Computed values

HSE06 hybrid DFT gives PbZn3SSe3 (Cm) (on the lattice of HgZn3SSe3) a calculated band gap of 1.40 eV.